the aqueous cleavage of the Si-O bond of SiF3-OSi(OH)3 (a cluster model of SiO2) by acetic acid (3 further explicit waters, etchant at 1 mol/L, an alternative to the lowest path found, associative path) was studied in PBE0-D3(BJ)/SMD//B3LYP-D4 (remark: this method missed its lab check), where its free energy of activation ΔG_act (25 °C, max. rise from reactants or any prior minimum) equals 58.5 kJ mol⁻¹.

Within PBEsol ΔSCF on r2SCAN+rVV10 geometries, a surface Hf atom (bonded to 6 O, and to Cl of the adsorbate; 3.1 Å below the adsorbate-free surface's top heavy atom) beside intact adsorbed SnCl4 on HfO2 (amorphous, 6.7 surface OH per nm²) (surface coverage 0.84 nm⁻²) (remark: its lab check passed, but had no case like this; one small patch, and a learned potential made the glass; less sure for a transition metal in a compound) is found to have a ΔE_B(Hf 4f7/2) relative to the substrate line of 0.51 eV.

Within RPBE//r2SCAN+rVV10, initially bare α-Al2O3(1-102), after replacing 12.3 O per nm² by S (cell area 1.22 nm²) (remark: a rebuilt layer, which a real surface needn't reach) is found to have a shift of the vacuum level from the unmodified surface, relative to the potential deep in the slab of 1.93 eV.

Within PBEsol ΔSCF on r2SCAN+rVV10 geometries, a C atom (bonded to N and 2 C; C-N 1.35 Å, C-C 1.40 to 1.41 Å) of intact adsorbed benzotriazole on anatase TiO2(001) hydroxylated to 4.7 terminal OH groups/nm² (surface coverage 0.78 nm⁻²) (remark: not checked against measurements; the real surface's full reconstruction is left out) is found to have a core-level C 1s binding-energy shift (relative to C bonded to N and 2 C in gaseous benzotriazole, 1.36, 1.39 and 1.41 Å from its heavy neighbours) of -0.14 eV.

Within r2SCAN+rVV10//rev-vdW-DF2, the reaction Ni(CH3CH(CH2)NC(CH3)NCH(CH3)CH3)(iPr-amd)* → Ni(iPr-amd)* + CH3CH(CH2)NC(CH3)NCH(CH3)CH3* on Ni/Si-terminated NiSi(010) (axes b < a < c) (iPr-amd: N,N'-diisopropylacetamidinate) (remark: this method puts whole depositions too far uphill; the surface itself rearranges) is found to have an energy change of the surface reaction, each species adsorbed on its own of -1.89 eV.

The band of the bend of OH bonded to Si (the highest in wavenumber of 3 such; one mode per cell) at the reacting site before the step O-H* + (O)2Hf(C5H5)(NMe2)* → (O)3Hf(C5H5)* + HNMe2 (earlier: HfCp(NMe2)3 binds at O-H and loses NMe2 as HNMe2, then the grafted group loses NMe2 as HNMe2 to another O-H) on a-SiO2 terminated by OH at an areal density of 4.1 nm⁻² (simulation cell of 1.5 nm²) was studied in r2SCAN+rVV10 (remark: such values missed their lab check in r2SCAN+rVV10; one small patch, and a learned potential made the glass), where its harmonic frequency equals 1141 cm^-1.

Cleavage on the (110) plane of ScN (Fm-3m) (cut between atomic planes 1.59 Å apart, with Sc and N outermost on both sides) was studied in DFT-r2SCAN, where its normal traction T_n at rigid opening δ = 0.15 Å equals 21.4 GPa, its normal traction T_n at rigid opening δ = 0.3 Å equals 34.1 GPa, its normal traction T_n at rigid opening δ = 0.45 Å equals 40.3 GPa, its normal traction T_n at rigid opening δ = 0.6 Å equals 42.0 GPa, its normal traction T_n at rigid opening δ = 0.8 Å equals 40.0 GPa and its normal traction T_n at rigid opening δ = 1.05 Å equals 34.2 GPa.

Within optB88-vdW//rev-vdW-DF2, the Langmuir–Hinshelwood step ZrBr2* + H* → ZrBr* + HBr* on Si-terminated ZrSi2(021) (axes c < a < b) (remark: the same calculation in rev-vdW-DF2 missed its lab check; only an estimate, as no saddle converged) is found to have an activation energy E_a (reference: reactants adsorbed separately) of 2.09 eV.

Within HISS, a C dangling bond with three Si neighbors and an added S atom near the polar 4H-SiC/SiO2 interface (interface 2 (SiO2 on the carbon face, (000-1), of 4H-SiC), 1.0 Å into the 4H-SiC) (remark: one site in one model; the site was built around H, so may be tight; a lower structure may be missing; not checked against measurements) is found to have a passivation reaction energy (negative if exothermic) exchanging atoms with orthorhombic S8 (Fermi level at mid-gap of 4H-SiC) of 1.11 eV and a passivation reaction energy (negative if exothermic) from H2S, releasing H2 (Fermi level at mid-gap of 4H-SiC) of 1.60 eV.

the surface reaction CH3CHCH_ads → CH3CCH_ads + H_ads on single-crystal Rh(100) was studied in harmonic transition-state theory on r2SCAN+rVV10//rev-vdW-DF2 (remark: the same calculation in rev-vdW-DF2 missed its lab check on barriers), where its log10 k_fwd (s⁻¹) at 200 °C equals 13.0, its log10 k_fwd (s⁻¹) at 300 °C equals 13.0, its log10 k_fwd (s⁻¹) at 400 °C equals 13.0 and its log10(k_rev/s⁻¹) at 300 °C, per site at unit coverages equals 5.0.

the gas-phase ligand exchange AlH(CH3)2 + Al(N(CH3)2)3 → Al(N(CH3)2)(CH3)2 + AlH(N(CH3)2)2 was studied in ωB97M-V//ωB97X-D3(BJ) (remark: not checked against measurements), where its 298 K reaction enthalpy equals -20.0 kJ mol⁻¹, its Gibbs free energy of reaction at 100 °C and 1 bar equals -23.1 kJ mol⁻¹, its Gibbs free energy of reaction at 200 °C and 1 bar equals -24.3 kJ mol⁻¹, its Gibbs free energy of reaction at 300 °C and 1 bar equals -25.5 kJ mol⁻¹ and its Gibbs free energy of reaction at 400 °C and 1 bar equals -26.7 kJ mol⁻¹.

an O vacancy complexed with NH near the amorphous HfO2/monolayer WS2 interface (d_int = 1.1 Å (in a-HfO2, from interface #1)) was studied in r2SCAN+rVV10 (remark: one site in one model; the defect moves or rebonds away from this site; a lower structure may be missing; not checked against measurements), where its binding energy (positive if bound) relative to a free NH radical (Fermi level at mid-gap of monolayer WS2) equals 3.04 eV and its binding energy (positive if bound) relative to a free NH radical (Fermi level at the CBM of monolayer WS2) equals 4.75 eV.

Ba-substituted Pbca ZrO2 (antipolar orthorhombic), Ba/(all cations) = 6.25%, compensating O vacancy site fraction = 3.12% (epitaxially strained to the (111) plane of the polar phase at +2% biaxial strain, in its own lowest-energy orientation, single Zr30Ba2O62 SQS) was studied in DFT-r2SCAN (remark: not checked against measurements), where its computed band gap (counting any defect levels) equals 4.2 eV.

The removal of one surface atom as GeO(g) on H-passivated Si0.5Ge0.5(100)-2×1 (1 H/dimer atom) at an added O coverage of 19.6 atoms nm⁻² (cell area 1.23 nm²) was studied in rev-vdW-DF2//r2SCAN+rVV10 (remark: not checked against measurements; a rebuilt layer, which a real surface needn't reach; an upper bound; one random arrangement of the alloy), where its E_rem, lowest value among the sites found, any ligands sourced from the surface equals 4.32 eV.

CH3CH(CH3)OH(a) → CH3C(CH3)OH(a) + H(a) on the Mo(110) surface with a preadsorbed chlorine density of 8.0 atoms/nm² (A = 1.12 nm²) was studied in rev-vdW-DF2 (remark: this method missed its lab check on clean surfaces' barriers; the layer rearranges into a higher form than its reference, and a lower one may exist; the barrier may be too low, as DFT didn't follow the whole path), where its activation energy from the adsorbed reactant equals 1.45 eV and its apparent activation barrier, referenced to the gas-phase reactant equals 0.98 eV.

the gas-phase silylation reaction CoCl2 + Si2H6 → Co(SiH3)Cl + SiH3Cl was studied in PBE0-D3(BJ)//ωB97X-D3(BJ) (remark: not checked against measurements), where its H(TS) − H(separated reactants) at 298 K on the quartet path equals 62.0 kJ mol⁻¹.

Within rev-vdW-DF2, an ordered monolayer of the thiol C11H24OS (R-SH → RS* + ½ H2, R = 11-hydroxyundecyl) on bare Ni(111) surface (5.5 × 10¹⁴ molecules/cm², 2 per cell) (remark: this kind of calculation missed its lab check; such changes were mostly too negative) is found to have a work-function modification Δϕ due to the coating of -2.03 eV.

Within PBEsol ΔSCF on HSE06 geometries, an O atom (bonded to 1 Ga at 1.88 Å, 2 Zn at 1.95 to 2.05 Å and 1 In at 2.31 Å; 5.3 Å from the defect's centre; 6.9 Å into the amorphous In3GaZn2O8 from the other interface) at an O vacancy with added 2 F (charge 0; 6.6 Å into the amorphous In3GaZn2O8 from the interface) in a stack of amorphous Al2O3 on amorphous In3GaZn2O8 (remark: atoms' shifts narrowly missed their lab check; one small model of the interface; includes a wider rearrangement of the stack) is found to have an O 1s core-electron binding energy shift (ΔCEBE), zeroed at the interior average of the amorphous In3GaZn2O8 film without the defect of 1.09 eV, an initial-state O 1s CLS vs. the mean line of the defect-free a-In3GaZn2O8 interior of 0.97 eV and a final-state contribution to the O 1s core-level shift relative to the mean line inside defect-free amorphous In3GaZn2O8 of 0.12 eV.

An O atom (bonded to 1 In, 1 Ga and 1 Zn; to 1 In and 2 Ga without the defect; 1.98 Å from the defect) at an O vacancy (charge +2; the missing O was bonded to 1 In, 2 Ga and 1 Zn; nearest metals Zn at 2.2 Å, Ga at 2.3 Å, Ga at 2.3 Å, In at 2.5 Å and Ga at 3.3 Å) in amorphous mixed oxide of indium, gallium and zinc in the atomic proportions 2:3:1 was studied in DFT-r2SCAN (remark: such values missed their lab check; a learned potential made the glass; includes a lasting rearrangement of the glass), where its ¹⁷O C_Q equals 5.06 MHz and its quadrupole asymmetry parameter η equals 0.52.

the product complex of the gas-phase protolysis CuCl + HBr → CuBr + HCl (singlet) was studied in ωB97X-D3(BJ), where its entropy relative to the separated reactants at 298 K and 1 bar equals -114.5 J/(mol K) and its Σq_Hirshfeld (atoms of reactant 1) equals 0.27 e.

The band of the skeletal bend at C bonded to three C and N (mixed with the rock of CH3 bonded to C; the highest in wavenumber of 3 such; one mode per cell) at the reacting site before the step O-H* + O-SiH2(NHtBu)* → (O)2SiH2* + tBuNH2 (earlier: SiH2(NHtBu)2 binds at O-H and loses NHtBu as tBuNH2) on a-InGaZnO4 terminated by OH at an areal density of 6.9 nm⁻² (simulation cell of 1.2 nm²) was studied in DFT-PBEsol (remark: not checked against measurements; one small patch, and a learned potential made the glass; rough, from few k-points), where its I_IR per cell (in-plane, x + y) equals 4.0 km/mol.

Within LAK on r2SCAN geometries, 4H-SiC (P63mc) with Pb on 1.56% of the C sites (7.6×10²⁰ cm⁻³) (periodic array of neutral dopants, site beside 4 Si (hexagonal), at the undoped r2SCAN lattice, site symmetry 3m, no spin-orbit coupling) (remark: the same calculation in HSE06 missed its lab check; another form is close in energy, and other methods may prefer it; other states lie between the host-like edges) is found to have a computed doping-induced change in the separation of the host-like conduction and valence band edges of 0.087 eV.

a 6-layer stack of WS2 in AbA BcB AbA BcB CaC BcB stacking (sites lettered from the bottom, anions in capitals) was studied in DFT (LDA) (remark: not checked against measurements), where its electrostatic potential offset of layer 2 relative to layer 1 (averaged over each layer's atoms, layers labelled from the bottom) equals -66.0 mV, its electrostatic potential offset of layer 3 relative to layer 2 (averaged over each layer's atoms, layers labelled from the bottom) equals 76.8 mV, its electrostatic potential offset of layer 4 relative to layer 3 (averaged over each layer's atoms, layers labelled from the bottom) equals -77.9 mV, its electrostatic potential offset of layer 5 relative to layer 4 (averaged over each layer's atoms, layers labelled from the bottom) equals -77.4 mV and its electrostatic potential offset of layer 6 relative to layer 5 (averaged over each layer's atoms, layers labelled from the bottom) equals 65.9 mV.

the reaction AlH(N(CH3)2)2* → Al(N(CH3)2)2* + H* on Al-terminated D023-ZrAl3(110) was studied in rev-vdW-DF2 (remark: this method puts whole depositions too far uphill), where its energy change of the surface reaction, each species adsorbed on its own equals 0.21 eV.